Computed values

| crystal | symmetry | functional | result |
|---|---|---|---|
| tetragonal Au4Sn2GeBi | I4/mmm | DFT-r2SCAN | imaginary dielectric function ε2 (interband only) at 3 eV 5.7; imaginary dielectric function ε2 (interband only) at 5 eV 3.2 |
| monoclinic Ca4IrGa | C2/c | DFT-r2SCAN | cell volume per atom 28 A^3/atom |